Hf5ZrN4O6 [Cm], neutral Hf vacancy (site 3 of 5), 32-atom cell / r2SCAN+D3(BJ)-ATM / net spin magnetization integrated over the cell: 4 μB / maximum local spin moment: 1.083 μB
K2NiF4-type dicalcium silicate, Au incorporated on the Ca sublattice, 1 of 10 replaced / r2SCAN / net spin magnetization integrated over the cell: 0.999 μB / maximum local spin moment: 0.427 μB
Ca9Sn3O2 [P-3m1], neutral Ca vacancy (14-fold site), 28-atom cell / r2SCAN+D3(BJ)-ATM / net spin magnetization integrated over the cell: 2 μB / maximum local spin moment: 0.042 μB
As2 Ga7 P3 Sb2 [No. 8], neutral Ga vacancy defect (next to 4 Sb), 42-atom supercell / HSE06 (remark: doubtful) / net spin magnetization integrated over the cell: 0.500 μB / maximum local spin moment: 0.081 μB
CsGaBr4 [Pnma], neutral Ga vacancy, 24-atom cell / BEEF-vdW / net spin magnetization integrated over the cell: 1.002 μB / maximum local spin moment: 0.373 μB
H1 I1 O1 Sr1 [No. 12], Rb incorporated on the Sr sublattice, 1 of 8 replaced / r2SCAN (remark: doubtful) / net spin magnetization integrated over the cell: 0.333 μB / maximum local spin moment: 0.117 μB
Mg3 O4 V1 [No. 13], neutral Li in an interstitial position, 32-atom supercell / PBEsol (remark: doubtful) / net spin magnetization integrated over the cell: 0.096 μB / maximum local spin moment: 2.115 μB
Nb1 O8 Sc2 Ta1 [No. 71], N incorporated on the O sublattice (next to 2 Sc and 1 Ta), 4.17% N doping / PBEsol / net spin magnetization integrated over the cell: 0.999 μB / maximum local spin moment: 0.482 μB
Mg2 Mn1 O3 [No. 71], Al incorporated on the Mn sublattice, 1 of 6 replaced / r2SCAN+rVV10 (remark: doubtful: the moment doesn't fit the electron count, so bands are partly filled on this k-mesh) / net spin magnetization integrated over the cell: 4.17 μB / maximum local spin moment: 4.283 μB
Ba2 O6 Ti1 Zr1 [No. 99], Sb incorporated on the Ti sublattice, 1 of 4 replaced / MVS / net spin magnetization integrated over the cell: 1 μB / maximum local spin moment: 0.571 μB
Ge4 Ni1 Pt1 Ru2 [No. 6], Au incorporated on the Ru sublattice (site 1 of 2), 12.5% Au doping / PBEsol+SOC (remark: doubtful: the moment doesn't fit the electron count, so bands are partly filled on this k-mesh) / net spin magnetization integrated over the cell: 0.849 μB / maximum local spin moment: 0.225 μB / maximum absolute site-resolved orbital moment m_orb: 0.002 μB
Mg1 P4 Si2 Zn1 [No. 82], Au incorporated on the Zn sublattice, 1 of 5 replaced / MVS / net spin magnetization integrated over the cell: 0.996 μB / maximum local spin moment: 0.227 μB